Simulation summary

When a neutral As vacancy in Y8As3Te4Se (R-3m) (32-atom cell) is calculated with DFT (r2SCAN), the DOS within ~0.4 eV of EF is 0.424 states/eV per atom.
When a neutral vacant Cu site in Sr₂Cu₃Al₆ (P31m) (33-atom supercell, referenced to the pure elements) is calculated with DFT (r2SCAN), the formation enthalpy is 0.93 eV.
We ran SevenNet-0 (machine-learned potential) on Pd₂Co₂Ni₂Si₂Ge (Pm) and found that its Voigt–Reuss–Hill shear modulus is 46.60 GPa, its isotropic Young's modulus in the Voigt–Reuss–Hill (VRH) scheme is 129.1 GPa, its highest zone-center phonon frequency of the computed cell is 385.0 1/cm, its enthalpy of mixing ΔH_mix from the Amm2 end members Pd₂Co₂Ni₂Ge₃ and Pd₂Co₂Ni₂Si₃ is -10.22 meV/atom, its Voigt-Reuss-Hill Poisson ratio ν_VRH is 0.385 and its polycrystalline P-wave velocity is 5.410 km s⁻¹.
When HfTa2Rh3Zn6 (Cmm2) is calculated with PET-MAD-S 1.6 (machine-learned potential), the heat of formation is -0.31 eV per atom.
When Hf3Se2 (I4/mmm) is calculated with rVV10, the DOS within ~0.2 eV of EF is 0.335 states/eV per atom, the Voigt–Reuss–Hill shear modulus is 44.42 GPa, the isotropic Young's modulus in the Voigt–Reuss–Hill (VRH) scheme is 108.2 GPa, the C11 is 177.6 GPa, the C12 is 90.33 GPa and the C13 is 27.48 GPa.
We ran DFT-PBEsol on a neutral Co-on-Zr antisite defect in ZrCo₂Zn (Fm3̄m) (32-atom simulation cell) and found that its DOS within ~0.4 eV of EF is 0.689 states/eV per atom, its electron spin polarization in an energy window around EF is -13.12 % and its largest atomic spin magnetic moment is 1.766 Bohr magnetons.
We ran DFT (LDA) on the (100) USiS surface (P4/nmm) (3.7 Å thin film) and found that its workfunction is 4.70 eV.
We ran hybrid DFT (HSE06) on Ag substituting for In (site 2 of 3) in La₂RhIn₈ (P4/mmm) (6.25% Ag doping) (remark: doubtful: the average over energy may be far from the value at the Fermi level itself, and can even change the other way) and found that its DOS within ~0.4 eV of EF is 0.349 states/eV per atom.
When the (100) Ta₃Mo surface (I4/mmm) (11.5 Å thin film) is calculated with DFT (r2SCAN), the workfunction is 4.76 eV.
When the (100) NbWGe₂Si₂ surface (C2/m) (12.2 Å thin film) is calculated with optB88-vdW, the DOS within ~0.2 eV of EF is 0.552 states/eV per atom.
We ran DFT-PBEsol on Ti₃Pd₃Si₂Ge (P6̄) and found that its volume per atom is 14.7 A^3/atom.
We ran hybrid DFT (HSE06) on the (112̄0) Rb₂LiIrH₆ surface (P3̄m1) (8.9 Å thin film) and found that its EA is 1.86 eV.
We ran BEEF-vdW on PbBi₂S₄ (R3̄m) and found that its heat of formation is -0.49 eV per atom.
We ran HSEsol on ZrSnTe4 (Imma) and found that its calculated bandgap energy is 0.00 eV.
We ran DD-PBE0 on a neutral vacant S site (site 2 of 5) in CdZn₅S₅Se (Cm) (36-atom simulation cell) and found that its calculated largest energy gap near the Fermi level is 2.589 eV and its calculated energy separation between the highest filled and lowest empty states is 2.589 eV.
When Mg₂AgAlSe₄ (I4̄2m) is calculated with DFT (r2SCAN), the hole effective mass (harmonic mean over directions) is 1.619 mₑ.